Relaxed structures from a DFT study of Ag on Zn's site next to a vacancy of S in ZnS (F-43m)

They can include metastable forms, forms that only their symmetry keeps from distorting, and reference structures, such as a clean host or a free molecule. Many lattices were held, and may come from another functional. Learned potentials proposed many of the starting structures, and made any amorphous part.

A supercell with the defect (1 Ag, 107 S and 107 Zn atoms, charge +1), relaxed in r2SCAN:
215
Lattice="0 16.1704 0 -16.1704 0 0 0 0 16.1704" pbc="T T T"
Zn -13.478 2.692 0.037
Zn -0.003 10.734 0.004
Zn -5.437 16.167 0.004
S -9.44 1.354 1.346
S -4.07 1.381 1.315
S -6.758 4.059 1.34
S -14.817 6.73 1.346
S -9.428 6.743 1.346
S -12.111 9.413 1.34
S -1.344 9.407 1.344
S -14.79 12.101 1.316
S -6.763 14.827 1.344
S -12.11 4.06 1.352
S -1.354 4.054 1.354
S -4.049 6.741 1.35
S -6.743 9.428 1.358
S -9.429 12.121 1.35
S -4.045 12.125 1.362
S -12.115 14.816 1.354
S -14.75 1.419 1.49
Zn -13.404 0.032 2.705
Zn -8.11 0.016 2.703
Zn -10.776 2.712 2.702
Zn -5.432 2.737 2.696
Zn -16.138 2.764 2.706
Zn -13.458 5.394 2.701
Zn -8.096 5.405 2.705
Zn -2.698 5.402 2.699
Zn -16.154 8.06 2.703
Zn -10.766 8.075 2.705
Zn -5.39 8.082 2.701
Zn -13.433 10.739 2.696
Zn -2.677 10.738 2.678
Zn -8.088 10.781 2.701
Zn -10.768 13.472 2.699
Zn -5.432 13.494 2.678
Zn -3.01 0.357 3.008
Zn -15.814 13.162 3.009
S -6.737 1.349 4.043
S -4.043 4.042 4.044
S -12.12 6.744 4.05
S -6.735 6.743 4.046
S -1.35 6.741 4.049
S -14.822 9.434 4.043
S -9.428 9.435 4.046
S -4.038 9.442 4.038
S -12.128 12.127 4.044
S -6.728 12.132 4.038
S -1.361 12.126 4.045
S -9.429 14.82 4.05
S -4.044 14.809 4.045
S -12.087 1.359 4.081
S -1.317 1.38 4.069
S -14.812 4.083 4.081
S -9.426 4.051 4.05
S -14.79 14.855 4.069
Zn -10.754 0.003 5.415
Zn -5.424 0.006 5.424
Zn -13.461 2.709 5.396
Zn -8.087 2.706 5.398
Zn -2.696 2.737 5.432
Zn -16.167 5.417 5.415
Zn -10.777 5.394 5.399
Zn -5.395 5.395 5.395
Zn -13.465 8.084 5.398
Zn -8.084 8.087 5.395
Zn -2.701 8.082 5.39
Zn -16.165 10.747 5.424
Zn -10.775 10.776 5.395
Zn -5.39 10.781 5.39
Zn -13.434 13.475 5.432
Zn -8.088 13.469 5.39
Zn -2.676 13.493 5.433
Zn -0.004 16.167 5.435
S -4.043 1.349 6.737
S -14.817 1.353 6.74
S -9.421 1.358 6.75
S -12.121 4.049 6.746
S -6.737 4.049 6.737
S -14.813 6.749 6.75
S -9.429 6.742 6.739
S -4.046 6.743 6.735
S -12.122 9.433 6.737
S -6.733 9.438 6.733
S -1.357 9.428 6.743
S -14.822 12.128 6.737
S -9.428 12.125 6.735
S -4.038 12.132 6.729
S -6.742 14.813 6.742
S -1.34 4.059 6.757
S -12.111 14.831 6.757
S -1.343 14.827 6.764
Zn -13.471 0.009 8.102
Zn -8.088 0.003 8.088
Zn -2.703 0.016 8.11
Zn -16.162 2.7 8.102
Zn -10.782 2.701 8.095
Zn -5.398 2.706 8.086
Zn -13.469 5.389 8.095
Zn -8.088 5.393 8.088
Zn -2.705 5.405 8.095
Zn -16.167 8.082 8.088
Zn -10.778 8.082 8.088
Zn -5.395 8.087 8.084
Zn -13.464 10.772 8.087
Zn -8.084 10.775 8.084
Zn -2.701 10.781 8.088
Zn -16.154 13.468 8.11
Zn -10.766 13.465 8.095
Zn -5.39 13.47 8.088
S -12.128 1.355 9.441
S -6.75 1.358 9.421
S -1.346 1.353 9.44
S -14.816 4.042 9.441
S -9.434 4.048 9.434
S -4.05 4.051 9.426
S -12.122 6.736 9.434
S -6.739 6.742 9.429
S -1.347 6.743 9.427
S -14.813 9.42 9.421
S -9.429 9.431 9.429
S -4.046 9.435 9.428
S -12.12 12.12 9.426
S -6.735 12.125 9.428
S -1.35 12.121 9.429
S -14.817 14.824 9.44
S -9.427 14.824 9.427
S -4.049 14.82 9.429
Zn -16.163 0.008 10.788
Zn -10.773 0.003 10.772
Zn -5.416 0.003 10.753
Zn -13.487 2.683 10.804
Zn -8.096 2.701 10.781
Zn -2.702 2.712 10.776
Zn -16.168 5.398 10.772
Zn -10.786 5.384 10.786
Zn -5.399 5.394 10.777
Zn -13.469 8.075 10.781
Zn -8.088 8.082 10.777
Zn -2.705 8.075 10.766
Zn -16.167 10.755 10.753
Zn -10.777 10.771 10.777
Zn -5.394 10.776 10.775
Zn -13.458 13.469 10.776
Zn -8.095 13.465 10.765
Zn -2.698 13.473 10.769
S -9.441 1.355 12.128
S -4.082 1.359 12.086
S -12.132 4.038 12.132
S -6.747 4.05 12.121
S -1.353 4.061 12.109
S -14.815 6.729 12.128
S -9.434 6.737 12.122
S -4.05 6.744 12.12
S -12.121 9.423 12.121
S -6.737 9.434 12.121
S -1.34 9.413 12.111
S -14.811 12.089 12.087
S -9.426 12.12 12.12
S -4.043 12.127 12.128
S -12.109 14.818 12.109
S -6.758 14.831 12.111
S -1.354 14.817 12.116
S -14.831 1.339 12.15
Zn -2.707 0.032 13.405
Zn -2.696 10.739 13.433
Zn -16.139 13.462 13.404
Zn -5.432 13.475 13.433
Zn -8.103 0.009 13.47
Zn -10.804 2.684 13.487
Zn -5.396 2.71 13.46
Zn -0.037 2.694 13.476
Zn -13.487 5.366 13.487
Zn -8.096 5.389 13.469
Zn -2.702 5.394 13.458
Zn -16.161 8.068 13.47
Zn -10.782 8.075 13.469
Zn -5.398 8.084 13.465
Zn -13.46 10.775 13.461
Zn -8.087 10.772 13.464
Zn -10.776 13.469 13.458
Zn -13.477 16.133 13.478
S -1.492 1.423 14.748
S -14.749 14.678 14.749
S -12.15 1.339 14.831
S -6.741 1.354 14.816
S -14.831 4.02 14.831
S -9.441 4.042 14.815
S -4.082 4.084 14.812
S -12.128 6.729 14.815
S -6.75 6.75 14.812
S -1.346 6.731 14.817
S -14.816 9.43 14.817
S -9.421 9.421 14.813
S -4.043 9.434 14.822
S -12.087 12.089 14.812
S -6.737 12.128 14.822
S -1.316 12.101 14.791
S -9.44 14.824 14.817
S -4.07 14.855 14.791
Zn -3.009 13.162 15.814
Ag -15.973 0.199 15.967
Zn -2.706 2.767 16.138
Zn -13.404 13.464 16.138
Zn -10.787 0.008 16.163
Zn -8.103 2.7 16.161
Zn -16.163 5.382 16.163
Zn -10.773 5.397 16.167
Zn -5.416 5.417 16.167
Zn -13.47 8.068 16.161
Zn -8.088 8.083 16.167
Zn -2.703 8.06 16.154
Zn -5.424 10.747 16.165
Zn -10.754 10.755 16.167
Zn -8.11 13.468 16.154
